Computed values

LiGe$_2$As$_3$ [Cmc2$_1$] by r2SCAN+rVV10 → calculated density 4.57 g/cc, energy above the convex hull of competing phases 41 meV/atom, cohesive energy 3.34 eV per atom
SrGeS2 [P21/c] by r2SCAN+rVV10 → calculated density 3.83 g/cc, energy above the convex hull of competing phases 47 meV/atom, cohesive energy 4.44 eV per atom
γ-MnS [P63mc] by r2SCAN → largest atomic magnetic moment 4.14 μB, saturation magnetisation μ_0M_s 0.00 T, energy by which FM order is favored over the best competing order -174 meV per magnetic atom; vs expt.: ordered moment = 5 μB (wurtzite, for Mn)
GeSeS [Pmmn] by r2SCAN+rVV10 → calculated density 4.26 g/cc, energy above the convex hull of competing phases 42 meV/atom, cohesive energy 3.59 eV per atom; vs expt.: GeSeS (β): density = 3.6 g/cm³ (after shock compression)